Calculations on S8TiZr3 in R-3m, #166 (pressurized to 4 GPa) with r2SCAN+D3(BJ) (remark: without LO-TO splitting) yield a highest-frequency Γ mode without LO–TO splitting of 359 cm-1.